DFT results

Within ωB97X-D3(BJ), the encounter complex for gas-phase conversion of ReF6 and TiCl4 into ReClF5 and TiCl3F by ligand exchange (total electron spin 1/2) is found to have a Re-F distance (bond that the reaction breaks) of 1.85 Å, a Re-F Mayer bond order (bond that the reaction breaks) of 0.99, a Ti-Cl distance (bond that the reaction breaks) of 2.16 Å, a Ti-Cl Mayer bond order (bond that the reaction breaks) of 1.17, a Re-Cl distance (bond that the reaction forms) of 4.10 Å and a Re-Cl Mayer bond order (bond that the reaction forms) of 0.00.